First-principles data

crystal & system & method & remark & average Cl-La ICOHP for added Cl bonded to 4 La (at least one of them more than 0.6 Å above the Cl) [eV] & Cl–La bond order ⟨ICOBI⟩ for added Cl with 4-fold La coordination and at least one bonded La more than 0.6 Å above it \\
\hline
initially bare hexagonal La2O3(0001), after replacing 7.5 O per nm² by 2 Cl each & 1.20 nm² cell & r2SCAN+rVV10 & a rebuilt layer, which a real surface needn't reach; from a provisional projection & -1.79 & 0.26 \\